First-principles data

* Mg2ScSb (space group P4/mmm): r2SCAN position of the reflectivity dip 650 nm, R_min at the reflectivity dip 42 %
* OsAlBaO6 (space group P312): r2SCAN basal-plane hole effective mass 3.9 m0, mh* along c 9.0 m0
* AuPd6Sb (space group P-6m2): r2SCAN real part ε1 of the complex permittivity for 633 nm light -6.3, Im(ε) at 633 nm 20
* AuNb2Zr2 (space group I4/mmm): r2SCAN bulk modulus K 142 GPa
* La3Mg3Pt2Cu (space group P-62m): r2SCAN Mg quadrupolar coupling constant CQ (absolute value) 1.99 MHz, Mg NQR frequency ν_NQR (highest line) 0.556 MHz, Cu-site Vzz 0.75 ×10²¹ V/m², quadrupole asymmetry parameter for copper 0.00, Cu quadrupolar coupling constant CQ (absolute value) 4.01 MHz, Cu NQR frequency ν_NQR (highest line) 2.01 MHz
* SnGa14Zn (space group P4/mmm): r2SCAN Zn 3d electron count per atom (filled states) 10, centroid of the occupied Zn 3d PDOS (EF = 0) -7.57 eV, Ga 4s electron count per atom (filled states) 1.3, centroid of the occupied Ga 4s PDOS (EF = 0) -5.18 eV, Ga 4p electron count per atom (filled states) 1.8, centroid of the occupied Ga 4p PDOS (EF = 0) -4.42 eV
* La3Ag3Al8 (space group Immm): r2SCAN elastic modulus c11 147 GPa, elastic modulus c12 60.1 GPa, elastic modulus c13 40.2 GPa, elastic modulus c22 112 GPa, elastic modulus c23 54.4 GPa, elastic modulus c33 134 GPa
* PdFe3 (space group Fm-3m): r2SCAN shear modulus 67.4 GPa, modulus of elasticity 180 GPa, Poisson's ratio 0.33, density ρ 8.82 g/cc, incompressibility K 179 GPa, universal anisotropy factor AU 0.84
* YSc2Zn (space group Immm): r2SCAN mean net atomic charge of Zn from Bader analysis -2.10 e
* MnSrLiBr6 (space group P312): r2SCAN+U+rVV10 total magnetic moment per atom 0.4 Bohr magnetons per atom
* Ti3In2S8 (space group C2/m): r2SCAN K/G 2.52, longitudinal acoustic velocity 5.28 km/s, shear wave velocity 2.69 km/s, average sound velocity 3.01 km/s, θ_Debye 323 K, minimal lattice thermal conductivity (k_min) 0.77 W/(m·K)
* Ca2ScTaO6 (space group P21/c): r2SCAN V/N 12 Å^3/atom
* InZnPdRh (space group Pmmm): r2SCAN bulk modulus K 164 GPa
* MnPS4 (space group C2/m): r2SCAN+rVV10 total magnetic moment per atom 0.0 Bohr magnetons per atom
* FeMnNbGe (space group F-43m): r2SCAN ΔHf -0.1 eV/atom
* KMoS2O8 (space group P-3): r2SCAN+U mean net atomic charge of K from Bader analysis 0.91 e, mean net atomic charge of Mo from Bader analysis 2.14 e, mean net atomic charge of S from Bader analysis 4.10 e, mean net atomic charge of O from Bader analysis -1.41 e
* Hf2ScN3 (space group P-3m1): r2SCAN colour parameter L* 95, CIELAB a* -12, CIELAB b* (+ yellow, − blue) 37, CIELAB chroma C* 39
* HfAg2F8 (space group P-3m1): r2SCAN shifted to the HSE06 gap refractive index in the long-wavelength limit 2.11, optical dielectric constant 4.44, RI at 589 nm 2.57, Δn(λ → ∞) 1.242, birefringence at 589 nm 2.110, V-number 1.8
* GaTl3Br6 (space group Cmc21): r2SCAN+rVV10 mean net atomic charge of Tl from Bader analysis 0.68 e, mean net atomic charge of Ga from Bader analysis 1.40 e, mean net atomic charge of Br from Bader analysis -0.58 e
* CuK5As2 (space group R-3m): HSE06 theoretical Eg (direct) 1.62 eV, theoretical band gap with SOC 1.39 eV
* CuSrBa (space group Pm): r2SCAN+rVV10 Drude plasma frequency 1.72 eV, rms Fermi velocity ⟨v_F²⟩^(1/2) 2.97 ×10⁵ m/s, ρ0 × λ 54.3 ×10⁻¹⁶ Ω m², lowest Drude plasma frequency 1.56 eV, largest principal plasma frequency 1.79 eV, resistivity–mean free path product along the best axis 49.1 ×10⁻¹⁶ Ω m²
* ZrNp2Rb3Se6 (space group C2/m): r2SCAN+rVV10 density of states at the Fermi energy including spin-orbit interaction 0.27 per eV per atom
* VLi2Rb3F8 (space group P-3m1): HSE06 theoretical Eg (direct) 3.72 eV
* Rb3SmDy2Se6 (space group C2/m): r2SCAN+rVV10 V/N 30 Å^3/atom